DFT results

Compound  Space group  Case  Functional  Remark  Mean phonon-defect scattering rate from the mass change alone (1.5 THz) [ns⁻¹]  Mean phonon-defect scattering rate from the mass change alone (2 THz) [ns⁻¹]  Mean phonon-defect scattering rate from the mass change alone (3 THz) [ns⁻¹]  Mean phonon-defect scattering rate from the mass change alone (4 THz) [ns⁻¹]  Mean phonon-defect scattering rate from the mass change alone (6 THz) [ns⁻¹]
β-gallium oxide  C2/m, no. 12  substitutional nitrogen impurity at the oxygen site, O site (CN = 3, 2 tetrahedral Ga neighbors), Q = -1, w/o free-carrier scattering, defect conc. 1E20/cm3  HSE06 (partly with r2SCAN force constants) + T-matrix and Boltzmann transport  the same calculation in r2SCAN missed its lab check on dopants that give free carriers  0.00029  0.0010  0.0042  0.015  0.34